First-principles data

monoclinic Ge4NbTa2VZr4 in C2/m | DFT (r2SCAN) | mean atomic volume: 18.2 Å³ per atom
tetragonal B2Cr3 in P4/mbm, H_i^{0} center, 30-atom cell | DFT (r2SCAN) | DOS within ~0.4 eV of EF: 0.705 states/eV per atom
rhombohedral Ag2Al2Cu3 in R3m, V_Ag^{0} center (next to 9 Ag and 3 Cu), 28-atom cell | vdW-DF3-opt2 | DOS within ~0.4 eV of EF: 0.318 states/eV per atom
orthorhombic Ag5Pd(100) in Cmmm, 6.1 Å film | hybrid DFT (HSE06) (remark: doubtful: it includes the strain energy of another functional's geometry) | surface energy: 0.95 J/m²